formula  symmetry  system  method  remark  ionization energy [eV]
ilmenite-type LN  R-3  (0001) facet, 9.2 Å slab  DFT (LDA)  -  7.04
wurtzite InN  P63mc  (11-20) surface, 5.4 Å film  DFT-PBEsol  -  5.28
SnPbSSe  -  freestanding sheet  rSCAN  -  4.28
Ga2SSe  -  sheet  r²SCAN+D3(BJ)  doubtful  6.41
orthorhombic Cd2HgSSe2  Imm2  (100) facet, 6.4 Å slab  PBE+D3  -  5.55
C  Fd-3m  (111) surface, 12.3 Å film, hydrogen-capped  PW91  -  3.62
trigonal LiGaS2 (lithium gallium sulfide)  P-3m1  (10-10) facet, 18.3 Å slab  PBE+D3(BJ)  -  6.25
R8 germanium  R-3  (11-20) facet, 12.5 Å layer with hydrogen surface passivation  DFT-PBE  -  4.37